First-principles data

Within r2SCAN meta-GGA, oxygen at an interstitial site near the junction of orthorhombic-phase Hf0.5Zr0.5O2(100) and amorphous SiO2 (1.2 Å inward from interface 1 in amorphous SiO2, bonded to 1 O + 1 Si at q = +2 and to 1 Hf + 1 Si at q = -2) (remark: one site in one model; includes a wider rearrangement of the stack; the defect moves or rebonds away from this site; its depth differs with its charge; the same calculation in HSE06 missed its lab check) is found to have a trap level Et(+1/0) referenced to EV of orthorhombic Hf0.5Zr0.5O2 of 0.95 eV.